Simulation summary

At the r2SCAN meta-GGA level, HfV2Mo in No. 71 shows an average QTAIM charge of Hf of 0.87 e, an average QTAIM charge of V of 0.21 e and an average QTAIM charge of Mo of -1.29 e. At the r2SCAN meta-GGA level, Mo3ReBe8 in P3m1 shows an average QTAIM charge of Mo of -0.41 e and an average QTAIM charge of Re of -3.45 e. At the r2SCAN meta-GGA level, La2Mg12Ag5 in No. 166 shows an average QTAIM charge of La of 1.16 e, an average QTAIM charge of Mg of 1.01 e and an average QTAIM charge of Ag of -2.88 e. At the r2SCAN meta-GGA level, Ca3VN3 in No. 63 shows an average QTAIM charge of Ca of 1.43 e, an average QTAIM charge of V of 1.07 e and an average QTAIM charge of N of -1.79 e. According to r2SCAN meta-GGA, Sc3Rh4 in R-3 has an average QTAIM charge of Sc of 1.57 e and an average QTAIM charge of Rh of -1.18 e. At the r2SCAN meta-GGA level, ordered Ba1.5Ca0.5PaN3 in No. 12 shows an average QTAIM charge of Ba of 1.33 e, an average QTAIM charge of Ca of 1.48 e, an average QTAIM charge of Pa of 2.49 e and an average QTAIM charge of N of -1.74 e. At the r2SCAN meta-GGA level, Ba3In2Sn9 in No. 71 shows an average QTAIM charge of Ba of 1.25 e, an average QTAIM charge of In of -0.07 e and an average QTAIM charge of Sn of -0.40 e. According to r2SCAN+U, BaLa2Cr2O7 in No. 139 has an average QTAIM charge of Ba of 1.56 e, an average QTAIM charge of La of 2.10 e, an average QTAIM charge of Cr of 1.85 e and an average QTAIM charge of O of -1.35 e. At the r2SCAN meta-GGA level, ScMgAg3 in No. 63 shows an average QTAIM charge of Sc of 1.55 e, an average QTAIM charge of Mg of 1.55 e and an average QTAIM charge of Ag of -1.03 e. At the r2SCAN+rVV10 level, Y3MgIn4Te8 in No. 166 shows an average QTAIM charge of Y of 1.82 e, an average QTAIM charge of Mg of 1.63 e, an average QTAIM charge of In of 0.59 e and an average QTAIM charge of Te of -1.18 e. According to r2SCAN+rVV10, Rb5AsSe4Cl2 in No. 38 has an average QTAIM charge of Rb of 0.83 e, an average QTAIM charge of As of 0.71 e, an average QTAIM charge of Se of -0.78 e and an average QTAIM charge of Cl of -0.86 e. According to r2SCAN+rVV10, BaSnSiS4 in P21/m has an average QTAIM charge of Ba of 1.53 e, an average QTAIM charge of Sn of 1.13 e, an average QTAIM charge of Si of 2.72 e and an average QTAIM charge of S of -1.34 e.